Experimentally, HfN (Fm-3m) has a formation enthalpy of -368.84 kJ/mol (298 K).
Q: What does GGA-PBE give for rock-salt hafnium nitride?
A: The enthalpy of formation is -1.73 eV/atom.

Q: What does GGA-PBE give for Co2PtFe3 (No. 123)?
A: The enthalpy of formation is -0.09 eV/atom.

Experimentally, ZnSe2O5 (Pbcn) has a formation enthalpy of -888.3 kJ/mol (single crystal, 298.15 K, solution calorimetry).
Task: estimate the PBE+D3(BJ) result for ZnSe2O5 (C2/c) (remark: doubtful: it includes the strain energy of another functional's geometry).
Answer: enthalpy of formation -0.84 eV/atom

Task: estimate the PET-OMat-S (machine-learned potential) result for Nb5C2N3 (No. 166).
Answer: enthalpy of formation -0.76 eV/atom

In the lab, FeVO4 (P-1) shows a formation enthalpy of -277.72 kcal/mol (298 K).
Task: estimate the DFT-LDA result for FeVO4 (Cmmm).
Answer: enthalpy of formation -2.30 eV/atom

Task: estimate the r2SCAN meta-GGA result for Sn2CaBaO6 (No. 123).
Answer: enthalpy of formation -2.39 eV/atom

Q: What does GGA-PBE give for Nd3Ni6Ga2 (Im-3m)?
A: The enthalpy of formation is -0.46 eV/atom.

Task: estimate the GGA-PBE result for RuCoGeSi (No. 99).
Answer: enthalpy of formation -0.19 eV/atom

Q: What does r2SCAN meta-GGA give for In2Zn3Te6 (No. 156) (remark: doubtful: it includes the strain energy of another functional's geometry)?
A: The enthalpy of formation is -0.45 eV/atom.

Q: What does PBE+U give for CsBaFeO3 (Cmce)?
A: The enthalpy of formation is -2.18 eV/atom.

Q: What does PET-MAD-S 1.6 (machine-learned potential) give for AlSc3N4 (No. 65)?
A: The enthalpy of formation is -1.97 eV/atom.

Q: What does GGA-PBE give for AgNaBrI (No. 160)?
A: The enthalpy of formation is -0.91 eV/atom.

In the lab, InN (wurtzite, P63mc) shows a formation enthalpy of -19.3 kJ/mol.
Task: estimate the PW91 result for rock-salt indium nitride (No. 225).
Answer: enthalpy of formation 0.30 eV/atom

Q: What does GGA-PBEsol give for RuCoSi4 (R-3m) (remark: doubtful: it includes the strain energy of another functional's geometry)?
A: The enthalpy of formation is -0.43 eV/atom.

Task: estimate the GGA-PBE result for In3ScO6 (No. 164).
Answer: enthalpy of formation -1.96 eV/atom

Task: estimate the r2SCAN meta-GGA result for Ge3Sn (No. 115) (remark: doubtful: it includes the strain energy of another functional's geometry).
Answer: enthalpy of formation 0.05 eV/atom

Q: What does PET-MAD-S 1.6 (machine-learned potential) give for ZnPb4SSe4 (I4mm) (remark: doubtful: it includes the strain energy of another functional's geometry)?
A: The enthalpy of formation is -0.61 eV/atom.

Q: What does PBE+D3(BJ) give for CdPbO2 (No. 51)?
A: The enthalpy of formation is -0.95 eV/atom.

Task: estimate the GGA-PBE result for Al4Ga3InN8 (No. 6) (remark: doubtful: it includes the strain energy of another functional's geometry).
Answer: enthalpy of formation -0.94 eV/atom

When SrTiO3 (Pm-3m) is measured, the formation enthalpy is -1684 kJ/mol (cubic).
Q: What does r2SCAN meta-GGA give for cubic strontium titanate?
A: The enthalpy of formation is -3.46 eV/atom.

Task: estimate the rev-vdW-DF2 result for Si6O (No. 162).
Answer: enthalpy of formation 0.29 eV/atom

Q: What does GGA-PBE give for Co3Zr3GeSi2 (No. 189)?
A: The enthalpy of formation is -0.74 eV/atom.

Task: estimate the RPBE result for Mg3PbS2Se2 (No. 65).
Answer: enthalpy of formation -0.98 eV/atom

Experimentally, TiO2 (phase not stated) has a formation enthalpy of -944.7 kJ/mol (298 K).
Q: What does GGA-PBE give for titanium dioxide (No. 87) (remark: doubtful: it includes the strain energy of another functional's geometry)?
A: The enthalpy of formation is -3.01 eV/atom.